Relaxed structures from a DFT study of H2O adsorbed on Ru(10-15) precovered with 1.8 (EtCp) per nm²

They can include metastable forms and reference structures, such as a clean host or a free molecule. Learned potentials proposed many of the starting structures, and made any amorphous part.

A slab (C21H29ORu100), relaxed in rev-vdW-DF2 with the first 50 atoms held:
151
Lattice="14.2115 0 0 -6.4626 11.9131 0 0 0 25" pbc="T T F"
Ru 7.378 0.919 6
Ru 6.086 3.301 6
Ru 4.793 5.684 6
Ru 3.501 8.067 6
Ru 2.208 10.449 6
Ru 0.273 0.148 6.134
Ru -1.02 2.53 6.134
Ru -2.312 4.913 6.134
Ru -3.605 7.296 6.134
Ru -4.897 9.678 6.134
Ru 4.793 1.058 6.803
Ru 3.501 3.441 6.803
Ru 2.208 5.824 6.803
Ru 0.916 8.206 6.803
Ru -0.377 10.589 6.803
Ru 11.899 0.287 6.937
Ru 10.607 2.67 6.937
Ru 9.314 5.053 6.937
Ru 8.022 7.435 6.937
Ru 6.729 9.818 6.937
Ru 2.208 1.198 7.607
Ru 0.916 3.581 7.607
Ru -0.377 5.963 7.607
Ru -1.669 8.346 7.607
Ru -2.962 10.729 7.607
Ru 9.314 0.427 7.741
Ru 8.022 2.81 7.741
Ru 6.729 5.192 7.741
Ru 5.437 7.575 7.741
Ru 4.144 9.957 7.741
Ru -0.377 1.338 8.411
Ru -1.669 3.72 8.411
Ru -2.962 6.103 8.411
Ru -4.254 8.485 8.411
Ru -5.547 10.868 8.411
Ru 6.729 0.567 8.544
Ru 5.437 2.949 8.544
Ru 4.144 5.332 8.544
Ru 2.852 7.714 8.544
Ru 1.559 10.097 8.544
Ru 11.25 1.477 9.214
Ru 9.957 3.86 9.214
Ru 8.665 6.242 9.214
Ru 7.372 8.625 9.214
Ru 6.08 11.008 9.214
Ru 4.144 0.706 9.348
Ru 2.852 3.089 9.348
Ru 1.559 5.471 9.348
Ru 0.267 7.854 9.348
Ru -1.026 10.237 9.348
Ru 8.666 1.615 10.031
Ru 7.38 4.002 10.012
Ru 6.087 6.39 9.999
Ru 4.795 8.766 10.009
Ru 3.5 11.151 10.017
Ru 1.569 0.843 10.126
Ru 0.28 3.236 10.115
Ru -1.012 5.62 10.127
Ru -2.31 7.999 10.114
Ru -3.613 10.379 10.125
Ru 6.084 1.759 10.787
Ru 4.788 4.143 10.79
Ru 3.502 6.53 10.791
Ru 2.202 8.902 10.8
Ru 0.914 11.284 10.772
Ru 13.187 0.995 10.936
Ru 10.584 5.743 10.941
Ru 9.303 8.126 10.946
Ru 11.883 3.352 10.956
Ru 7.998 10.512 10.965
Ru 3.472 1.885 11.638
Ru 2.193 4.271 11.648
Ru 0.896 6.663 11.649
Ru -0.398 9.028 11.637
Ru -1.73 11.411 11.604
Ru 10.598 1.125 11.714
Ru 9.302 3.507 11.71
Ru 7.998 5.875 11.714
Ru 6.71 8.269 11.709
Ru 5.405 10.642 11.721
Ru 0.927 2.047 12.303
Ru -0.418 4.435 12.328
Ru -1.717 6.77 12.324
Ru -2.969 9.178 12.315
Ru -4.293 11.547 12.337
Ru 6.673 3.655 12.456
Ru 5.399 6.011 12.473
Ru 4.088 8.396 12.475
Ru 2.817 10.741 12.468
Ru 7.996 1.26 12.584
Ru 12.607 2.206 13.15
Ru 11.306 4.604 13.092
Ru 7.394 11.784 13.142
Ru 4.18 3.833 13.222
Ru 2.924 6.182 13.227
Ru 10.012 6.975 13.157
Ru 8.723 9.324 13.156
Ru 0.224 10.93 13.218
Ru 5.419 1.428 13.255
Ru 1.634 8.555 13.267
H 6.58 6.321 14.536
H -0.56 8.292 14.471
H 9.65 3.1 14.691
H 0.135 6.934 14.697
C 8.403 0.518 14.786
C 7.889 1.86 14.797
H 1.98 2.475 14.802
H 9.457 0.263 14.893
H 8.145 3.986 14.891
O 0.208 7.885 14.951
C 12.786 0.018 15.078
C 12.013 1.265 15.083
C 6.442 1.761 15.122
H 0.588 4.557 15.129
C -3.737 7.898 15.147
C -4.444 9.192 15.139
C 0.881 11.484 15.148
C 8.677 3.075 15.222
C -0.042 0.378 15.285
C 6.123 0.356 15.281
H 10.942 1.315 15.253
C 9.482 6.863 15.294
C 8.185 7.486 15.321
H 5.508 8.44 15.303
C 8.36 8.911 15.289
H 5.873 10.956 15.271
C 0.031 1.819 15.392
C 12.919 2.348 15.358
H -2.694 7.795 15.44
H -3.956 10.129 15.406
C 6.892 6.777 15.515
H 9.667 5.847 15.642
H 7.599 9.606 15.635
C 1.288 2.579 15.669
H 5.934 2.555 15.676
H -1.566 3.352 15.68
H 1.083 10.579 15.729
H -5.713 11.646 15.663
H -1.237 11.899 15.776
C 1.088 4.058 15.978
C 5.749 7.645 16.029
H 2.056 4.559 16.128
H 7.058 5.906 16.175
H 4.838 7.041 16.151
H 1.816 2.073 16.5
C 8.894 3.107 16.742
H 0.475 4.209 16.88
H 9.474 3.994 17.04
H 5.993 8.111 16.997
H 9.443 2.215 17.082
H 7.935 3.135 17.281

A slab (C21H29ORu100), relaxed in rev-vdW-DF2 with the first 50 atoms held:
151
Lattice="14.2115 0 0 -6.4626 11.9131 0 0 0 25" pbc="T T F"
Ru 7.378 0.919 6
Ru 6.086 3.301 6
Ru 4.793 5.684 6
Ru 3.501 8.067 6
Ru 2.208 10.449 6
Ru 0.273 0.148 6.134
Ru -1.02 2.53 6.134
Ru -2.312 4.913 6.134
Ru -3.605 7.296 6.134
Ru -4.897 9.678 6.134
Ru 4.793 1.058 6.803
Ru 3.501 3.441 6.803
Ru 2.208 5.824 6.803
Ru 0.916 8.206 6.803
Ru -0.377 10.589 6.803
Ru 11.899 0.287 6.937
Ru 10.607 2.67 6.937
Ru 9.314 5.053 6.937
Ru 8.022 7.435 6.937
Ru 6.729 9.818 6.937
Ru 2.208 1.198 7.607
Ru 0.916 3.581 7.607
Ru -0.377 5.963 7.607
Ru -1.669 8.346 7.607
Ru -2.962 10.729 7.607
Ru 9.314 0.427 7.741
Ru 8.022 2.81 7.741
Ru 6.729 5.192 7.741
Ru 5.437 7.575 7.741
Ru 4.144 9.957 7.741
Ru -0.377 1.338 8.411
Ru -1.669 3.72 8.411
Ru -2.962 6.103 8.411
Ru -4.254 8.485 8.411
Ru -5.547 10.868 8.411
Ru 6.729 0.567 8.544
Ru 5.437 2.949 8.544
Ru 4.144 5.332 8.544
Ru 2.852 7.714 8.544
Ru 1.559 10.097 8.544
Ru 11.25 1.477 9.214
Ru 9.957 3.86 9.214
Ru 8.665 6.242 9.214
Ru 7.372 8.625 9.214
Ru 6.08 11.008 9.214
Ru 4.144 0.706 9.348
Ru 2.852 3.089 9.348
Ru 1.559 5.471 9.348
Ru 0.267 7.854 9.348
Ru -1.026 10.237 9.348
Ru 8.674 1.621 10
Ru 7.379 4.006 10.012
Ru 6.083 6.384 10.025
Ru 4.791 8.77 10.015
Ru 3.498 11.154 10.008
Ru 1.568 0.854 10.128
Ru 0.27 3.223 10.128
Ru -1.016 5.613 10.114
Ru -2.302 7.998 10.126
Ru -3.596 10.379 10.116
Ru 6.081 1.758 10.792
Ru 4.79 4.143 10.789
Ru 3.489 6.532 10.769
Ru 2.196 8.909 10.8
Ru 0.918 11.292 10.79
Ru 11.886 3.366 10.947
Ru 10.586 5.737 10.942
Ru 8.023 10.512 10.934
Ru 13.174 0.972 10.962
Ru 9.291 8.134 10.954
Ru 3.475 1.889 11.643
Ru 2.16 4.24 11.61
Ru 0.886 6.659 11.637
Ru -0.39 9.032 11.646
Ru 10.591 1.115 11.707
Ru 9.284 3.502 11.717
Ru 8.009 5.883 11.722
Ru 6.72 8.271 11.71
Ru 5.401 10.643 11.718
Ru -1.689 11.425 11.652
Ru 0.875 2.016 12.339
Ru -0.389 4.423 12.317
Ru -1.727 6.784 12.325
Ru -2.971 9.144 12.326
Ru -4.247 11.574 12.306
Ru 7.983 1.248 12.474
Ru 6.703 3.604 12.458
Ru 5.393 6.024 12.542
Ru 4.074 8.428 12.466
Ru 2.801 10.765 12.473
Ru 10.018 6.96 13.086
Ru 7.445 11.669 13.14
Ru 5.494 1.42 13.226
Ru 12.576 2.224 13.152
Ru 11.308 4.585 13.163
Ru 2.808 6.143 13.215
Ru 8.726 9.351 13.15
Ru 0.312 10.997 13.225
Ru 4.159 3.788 13.269
Ru 1.59 8.624 13.267
H 0.136 6.94 14.422
H 9.114 1.657 14.511
C 5.779 5.734 14.738
C 4.905 6.869 14.748
H 5.22 7.913 14.788
H -0.552 8.271 14.791
H 3.253 0.054 14.864
H 6.862 5.797 14.856
O 0.273 7.764 14.963
H -2.392 9.564 14.989
H 2.396 2.436 15.097
C -1.189 3.135 15.144
C 4.979 4.554 15.144
C 7.533 9.298 15.056
C 6.991 10.661 15.061
H 8.066 3.798 15.233
C -1.851 4.452 15.153
C 3.575 6.448 15.169
H 6.941 8.398 15.181
C 11.989 2.138 15.272
C 10.716 2.811 15.311
C 10.945 4.228 15.309
H 5.942 10.877 15.272
C -6.104 11.558 15.253
H -0.145 2.998 15.423
C 3.622 5.009 15.374
H -1.341 5.369 15.442
C 8.934 9.37 15.356
C -4.899 10.742 15.356
C 9.412 2.122 15.491
H 12.119 1.113 15.617
H 0.312 0.655 15.661
H 5.425 3.717 15.684
H 10.217 4.964 15.652
H 2.896 7.103 15.722
H 9.569 8.546 15.678
C -3.536 11.275 15.669
H 1.579 4.685 15.904
C -2.466 10.211 15.884
C 8.272 3.006 15.972
H -1.481 10.679 16.038
H 7.354 2.408 16.08
C 2.595 2.786 16.127
H 9.556 1.252 16.157
C 2.574 4.307 16.198
H 3.572 2.38 16.43
H -3.624 11.911 16.569
H 1.834 2.354 16.797
H -2.688 9.573 16.753
H 8.497 3.479 16.941
H 2.719 4.628 17.249

A slab (C21H29ORu100), relaxed in rev-vdW-DF2 with the first 50 atoms held:
151
Lattice="14.2115 0 0 -6.4626 11.9131 0 0 0 25" pbc="T T F"
Ru 7.378 0.919 6
Ru 6.086 3.301 6
Ru 4.793 5.684 6
Ru 3.501 8.067 6
Ru 2.208 10.449 6
Ru 0.273 0.148 6.134
Ru -1.02 2.53 6.134
Ru -2.312 4.913 6.134
Ru -3.605 7.296 6.134
Ru -4.897 9.678 6.134
Ru 4.793 1.058 6.803
Ru 3.501 3.441 6.803
Ru 2.208 5.824 6.803
Ru 0.916 8.206 6.803
Ru -0.377 10.589 6.803
Ru 11.899 0.287 6.937
Ru 10.607 2.67 6.937
Ru 9.314 5.053 6.937
Ru 8.022 7.435 6.937
Ru 6.729 9.818 6.937
Ru 2.208 1.198 7.607
Ru 0.916 3.581 7.607
Ru -0.377 5.963 7.607
Ru -1.669 8.346 7.607
Ru -2.962 10.729 7.607
Ru 9.314 0.427 7.741
Ru 8.022 2.81 7.741
Ru 6.729 5.192 7.741
Ru 5.437 7.575 7.741
Ru 4.144 9.957 7.741
Ru -0.377 1.338 8.411
Ru -1.669 3.72 8.411
Ru -2.962 6.103 8.411
Ru -4.254 8.485 8.411
Ru -5.547 10.868 8.411
Ru 6.729 0.567 8.544
Ru 5.437 2.949 8.544
Ru 4.144 5.332 8.544
Ru 2.852 7.714 8.544
Ru 1.559 10.097 8.544
Ru 11.25 1.477 9.214
Ru 9.957 3.86 9.214
Ru 8.665 6.242 9.214
Ru 7.372 8.625 9.214
Ru 6.08 11.008 9.214
Ru 4.144 0.706 9.348
Ru 2.852 3.089 9.348
Ru 1.559 5.471 9.348
Ru 0.267 7.854 9.348
Ru -1.026 10.237 9.348
Ru 8.675 1.62 9.999
Ru 7.379 4.005 10.012
Ru 6.083 6.385 10.026
Ru 4.791 8.768 10.015
Ru 3.499 11.153 10.009
Ru 1.565 0.854 10.126
Ru 0.272 3.223 10.128
Ru -1.014 5.614 10.115
Ru -2.303 7.998 10.127
Ru -3.597 10.379 10.116
Ru 6.081 1.756 10.789
Ru 4.791 4.145 10.786
Ru 3.493 6.53 10.766
Ru 2.196 8.906 10.801
Ru 0.918 11.29 10.791
Ru 11.886 3.367 10.947
Ru 10.586 5.738 10.941
Ru 8.024 10.513 10.933
Ru 13.174 0.973 10.964
Ru 9.29 8.134 10.955
Ru 3.471 1.885 11.643
Ru 2.164 4.248 11.613
Ru 0.889 6.658 11.64
Ru -0.39 9.03 11.648
Ru 10.591 1.116 11.708
Ru 9.287 3.502 11.714
Ru 8.01 5.882 11.721
Ru 6.72 8.271 11.712
Ru 5.402 10.641 11.719
Ru -1.69 11.422 11.651
Ru 0.874 2.018 12.339
Ru -0.388 4.423 12.317
Ru -1.728 6.784 12.326
Ru -2.975 9.146 12.329
Ru -4.248 11.575 12.305
Ru 7.981 1.249 12.472
Ru 6.704 3.602 12.453
Ru 5.4 6.015 12.543
Ru 4.069 8.419 12.469
Ru 2.803 10.762 12.473
Ru 10.016 6.962 13.087
Ru 8.716 9.356 13.148
Ru 7.437 11.676 13.14
Ru 5.493 1.407 13.222
Ru 12.569 2.226 13.156
Ru 11.306 4.587 13.159
Ru 2.822 6.128 13.221
Ru 0.313 10.991 13.226
Ru 4.175 3.763 13.267
Ru 1.598 8.621 13.272
H 8.879 2.053 14.486
H 0.173 6.918 14.451
C 5.849 5.726 14.727
H -0.568 8.242 14.725
H 3.132 0.197 14.845
H 6.922 5.89 14.835
C 4.867 6.769 14.806
H 5.089 7.834 14.882
O 0.267 7.77 14.953
C 7.527 9.331 15.05
C 5.176 4.462 15.101
H -2.398 9.773 15.103
C 6.936 10.675 15.052
C -1.208 3.15 15.151
C -1.894 4.454 15.16
C 3.587 6.203 15.208
H 6.958 8.414 15.173
H 5.875 10.852 15.236
C 11.991 2.132 15.282
C 10.706 2.776 15.31
C 10.905 4.2 15.296
C 3.784 4.759 15.347
C -6.198 11.611 15.28
H 10.023 0.015 15.351
H -0.16 3.033 15.429
C 8.925 9.46 15.36
C -4.969 10.85 15.395
C 9.398 2.093 15.485
H -1.404 5.38 15.457
H 12.148 1.111 15.622
H 5.713 3.633 15.566
H 10.154 4.913 15.639
H 0.176 0.709 15.678
H 2.873 2.838 15.683
H -4.62 8.663 15.686
C -3.633 11.453 15.691
H 2.858 6.763 15.802
H 1.798 4.22 15.913
C 9.476 0.677 16.043
C -2.522 10.447 15.969
H 8.738 2.733 16.098
C 2.827 3.864 16.091
H -1.562 10.961 16.126
H 8.466 0.255 16.152
H 2.707 0.23 16.549
H -2.737 9.835 16.859
H 9.974 0.652 17.025
C 3.124 3.832 17.598
H 4.131 3.435 17.792
H 3.071 4.842 18.03
H 2.398 3.196 18.126
